Within transition-state theory on HSE06-D3(BJ)//r²SCAN+rVV10, MoO2Cl2 adsorbed on a full inhibitor layer of acetylacetone (enol) (bound by Hacac + OH* → C5H7O2* + H2O; 2.8 per nm²) on OH-covered wurtzite CoO(0001) (5.7 bridging OH/nm²) as a model for the native oxide on Co (1.40 nm² slab cell, gas phase at 10 Pa) (remark: not checked against measurements; with estimated vibrations) is found to have a common logarithm of the fraction of sites occupied by the intact molecule at equilibrium at 400 °C, disregarding reactions of 0.0.
Within HSE06-D3(BJ)//r²SCAN+rVV10, the reaction MoO2Cl2 → MoO2Cl* + Cl* at a full inhibitor layer of butanethiol (bound by BuSH + OH* → C4H9S* + H2O; 5.8 per nm²) on (0001)-oriented hexagonal La2O3 with a hydroxyl-terminated surface carrying 10.0 OH sites per nm² (1.20 nm² supercell) (remark: not checked against measurements; includes a rearrangement of the surface; other bonds change too; the slab has a lower form; the surface has many forms, and lower ones may exist) is found to have a reaction energy with the products still adsorbed, referenced to the separated reactants of 0.84 eV.
Within transition-state theory on r²SCAN+rVV10, the reaction HfCl4 → HfCl3* + Cl* at a full inhibitor layer of diethyl disulfide (bound by Et2S2 → 2 C2H5S*; 2.7 per nm²), less one molecule per cell, on clean Cu(111) surface (1.48 nm² slab cell, gas phase at 10 Pa) (remark: not checked against measurements; the inhibitors move aside, over an unknown barrier; the reference layer relaxed to a lower form; with estimated vibrations) is found to have an Arrhenius Ea of the reaction from the adsorbed state at 250 °C of 0.35 eV, a log10 of the attempt frequency for reaction from the adsorbed state in s⁻¹ at 250 °C of 13.1, a log10 of the surface reaction rate constant relative to the adsorbed state, k in s⁻¹, T = 250 °C of 9.7, a log10(k_−1/s⁻¹) for the reverse step at 250 °C of 8.1 and a log10 of the forward turnover frequency in s⁻¹ at 250 °C, neglecting the reverse reaction of 4.1.
Within r²SCAN+rVV10, the reaction Ru(CO)3(tmm·H)* + H2 → RuH(CO)3* + tmm·H2 on TiN(111), with a full layer of O in the places of the next N, and H on one O in three, carrying the product of O-H* + Ru(tmm)(CO)3 → O-Ru(CO)3(tmm·H)* (0.93 nm² supercell) (remark: the precursor's own reaction is doubtful; the reference surface relaxed to a lower form) is found to have a r(Ru–H) for the bond formed, product structure of 1.55 Å.
Within transition-state theory on optB88-vdW//r²SCAN+rVV10, the reaction Hf(NO3)4 → HfN4O12* (with its ring open) at a full inhibitor layer of aniline (bound by aniline → C6H6N* + ½ H2; 2.7 per nm²), less one molecule per cell, on clean W(110) surface (1.48 nm² slab cell, gas phase at 10 Pa) (remark: not checked against measurements; an upper limit; with estimated vibrations) is found to have a log10 of the reactive uptake coefficient at 250 °C of 0.0.
Within transition-state theory on rev-vdW-DF2//r²SCAN+rVV10, H2 adsorbed on amorphous TiO2 with 4.1 OH per nm², carrying the product of O-H* + Ru(chd)(CO)3 → O-Ru(CO)3(chd·H)* (1.46 nm² slab cell, gas phase at 10 Pa) (remark: not checked against measurements; one patch of a glass that a learned potential made) is found to have a common logarithm of the fraction of sites occupied by the intact molecule at equilibrium at 250 °C, disregarding reactions of -8.7.
The reaction [O]* + MoOF4 → F* + [O]MoOF3* at a full inhibitor layer of acetic acid (bound by AcOH → C2H3O* + O* + ½ H2; 3.9 per nm²) on clean Mo(110) surface (1.54 nm² slab cell, gas phase at 10 Pa) was studied in transition-state theory on rev-vdW-DF2//r²SCAN+rVV10 (remark: not checked against measurements; with estimated vibrations), where its log10 of the forward turnover frequency in s⁻¹ at 400 °C, neglecting the reverse reaction equals 4.2.
Within HSE06-D3(BJ)//r²SCAN+rVV10, the reaction [C4H9S]* + HfCp(OMe)3 → OMe* + [C4H9S]Hf(C5H5)(OMe)2 (HfCp(OMe)3 = (cyclopentadienyl)trimethoxohafnium) at a full inhibitor layer of butanethiol (bound by BuSH + OH* → C4H9S* + H2O; 3.3 per nm²), less one molecule per cell, on amorphous HfO2 with 6.7 OH per nm² (1.19 nm² cell) (remark: not checked against measurements; one patch of a glass that a learned potential made) is found to have a ΔE_rxn (separated reactants → separated products) of 1.48 eV.
Within transition-state theory on rev-vdW-DF2//r²SCAN+rVV10 (no better than guessing on published processes), the initial uptake of MoO2Cl2 with no inhibitor on Ge(100)-(2×1):H with one H per dimer atom versus amorphous HfO2 with 6.7 OH nm⁻² (p_precursor = 10 Pa) (remark: this method missed its lab check on sticking probabilities; first steps on ideal surfaces, not a film's selectivity; one patch of a glass that a learned potential made; the limits are for a further step that takes 1 s or no time; this approach missed its lab check on selectivity) is found to have a lower-bound log10 uptake selectivity (rate on H-terminated Ge over rate on HfO2) at 250 °C of -10.7, a lower-bound log10 uptake selectivity (rate on H-terminated Ge over rate on HfO2) at 400 °C of -9.0, a lower-bound log10 uptake selectivity (rate on H-terminated Ge over rate on HfO2) at 550 °C of -7.6, an upper bound of log₁₀ of the uptake rate on hydrogen-terminated germanium relative to HfO2 at 250 °C of -8.3, an upper bound of log₁₀ of the uptake rate on hydrogen-terminated germanium relative to HfO2 at 400 °C of -7.3 and an upper bound of log₁₀ of the uptake rate on hydrogen-terminated germanium relative to HfO2 at 550 °C of -6.4.
The reaction Ru(EtCp)* + H2 → RuH(EtCp)* + H* (with that H on an atom that held the fragment) on amorphous MoO3 with 4.1 OH per nm² (a model of molybdenum's native oxide), carrying the product of O-H* + Ru(EtCp)2 → O-Ru(EtCp)* + EtCpH (1.46 nm² supercell) was studied in rev-vdW-DF2//r²SCAN+rVV10 (remark: not checked against measurements; from a constrained structure, not a true saddle; one patch of a glass that a learned potential made; the reference surface relaxed to a lower form), where its activation barrier relative to the adsorbed state equals 0.72 eV and its transition-state energy relative to the separated reactants equals 0.63 eV.
Within optB88-vdW//r²SCAN+rVV10, the reaction [C6H5O]* + Ru(tmm)(CO)3 → [C6H5O]Ru(tmm)(CO)2* + CO (Ru(tmm)(CO)3 = tricarbonyl(trimethylenemethane)ruthenium) at a full inhibitor layer of phenol (bound by phenol + OH* → C6H5O* + H2O; 4.1 per nm²), less one molecule per cell, on amorphous SiO2 film surface with an areal OH density of 4.1/nm² (1.45 nm² supercell) (remark: not checked against measurements; one patch of a glass that a learned potential made; the slab has a lower form) is found to have a reaction energy with the products still adsorbed, referenced to the separated reactants of 1.47 eV and a ΔE_rxn (separated reactants → separated products) of 1.69 eV.
Within transition-state theory on rev-vdW-DF2//r²SCAN+rVV10, the reaction [C4H9S]* + Al(iBu)3 → iBu* + [C4H9S]Al(iBu)2 (Al(iBu)3 = triisobutylaluminium) at a full inhibitor layer of butanethiol (bound by BuSH → C4H9S* + ½ H2; 5.7 per nm²), less one molecule per cell, on clean Ru(0001) surface (1.57 nm² slab cell, gas phase at 10 Pa) (remark: not checked against measurements; a higher saddle may lie on the way; an inhibitor lifts off the surface, over an unknown barrier; an unconfirmed saddle; the separated products may be too high; with estimated vibrations) is found to have a common logarithm of the net per-site reaction rate in s⁻¹ at 150 °C, competition from other reactions ignored of -20.3, a common logarithm of the net per-site reaction rate in s⁻¹ at 250 °C, competition from other reactions ignored of -17.0 and a common logarithm of the net per-site reaction rate in s⁻¹ at 350 °C, competition from other reactions ignored of -14.6.
The initial uptake of RuO4 with no inhibitor on bare Ru(0001) versus α-cristobalite SiO2(101) with 4.9 OCH3 per nm² (p_precursor = 10 Pa) was studied in transition-state theory on optB88-vdW//r²SCAN+rVV10 (no better than guessing on published processes) (remark: r2SCAN+rVV10 missed its lab check on sticking probabilities; first steps on ideal surfaces, not a film's selectivity; this approach missed its lab check on selectivity; uptake on Ru(0001) may be too high), where its log10 of the uptake rate on Ru(0001) over that on methoxylated cristobalite (150 °C) equals 9.2, its log10 of the uptake rate on Ru(0001) over that on methoxylated cristobalite (250 °C) equals 8.3 and its log10 of the uptake rate on Ru(0001) over that on methoxylated cristobalite (350 °C) equals 7.7.
The reaction MoOCl3* + H2 → MoHOCl2* + HCl on Cu2O(100) with 5.6 bridging OH per nm² (a model of copper's native oxide), carrying the product of O-H* + MoOCl4 → O-MoOCl3* + HCl (1.43 nm² cell) was studied in rev-vdW-DF2//r²SCAN+rVV10 (remark: not checked against measurements; the precursor's own reaction is doubtful), where its activation barrier relative to the adsorbed state equals 1.05 eV, its transition-state energy relative to the separated reactants equals 0.96 eV, its reaction energy with the products still adsorbed, referenced to the separated reactants equals 0.93 eV, its ΔE_rxn (separated reactants → separated products) equals 1.22 eV and its desorption energy of the gaseous by-product equals 0.28 eV.
Within rev-vdW-DF2//r²SCAN+rVV10, the reaction O-H* + Hf(MeCp)2Me(OMe) → O-Hf(MeCp)2Me* + MeOH (Hf(MeCp)2Me(OMe) = methoxo(methyl)bis(methylcyclopentadienyl)hafnium) on a-Si2N2O surface with 1.7 NH2 nm⁻², 3.4 OH nm⁻² and 3.4 NH nm⁻² (1.18 nm² supercell) (remark: r2SCAN+rVV10 missed its lab check on barriers; its edge-sharing tetrahedra may be unusually reactive; one patch of a glass that a learned potential made; the slab has a lower form) is found to have an activation barrier relative to the adsorbed state of 0.66 eV and a transition-state energy relative to the separated reactants of -0.38 eV.
(benzene)(1,3-cyclohexadiene)ruthenium adsorbed on hydroxylated monoclinic ZrO2(-111) facet bearing 4.5 bridging OH groups per square nanometer (1.33 nm² supercell) was studied in r²SCAN+rVV10, where its shortest hydrogen–zirconium distance, from the molecule to the surface equals 2.76 Å and its Bader net charge of the adsorbate equals 0.02 e.